First-principles data

According to r²SCAN molecular dynamics, the recoil ejection of GeO from the surface of initially clean Ge(100)-p(2×2) (asymmetric dimers) with 0.8 O/nm² added (single trajectory, E<sub>recoil</sub> = 5.461 eV, whole-group kick of GeO (shared ligands counted) outward along the surface normal, 2 Ge-Ge + 1 O-Ge anchoring bonds, Ge depth 0.07 Å below the highest atom, 1.28 nm² cell at 0 K) has a net restoring force F acting on the recoiling GeO at 201.34 fs of 0.28 eV/Å.